orthorhombic Ag2BiScSe4 in Amm2 by r²SCAN → E_f -0.68 eV per atom
rhombohedral NaS2Tb in R-3m by MACE-MPA-0 (machine-learned potential) → E_f -1.86 eV per atom
orthorhombic Co6HfSi6TiZr in Fmm2 by TM (remark: doubtful: it includes the strain energy of another functional's geometry) → E_f -0.82 eV per atom
tetragonal Ca4LiNb2O12Ta in I4/mmm by GGA-PBEsol → E_f -2.84 eV per atom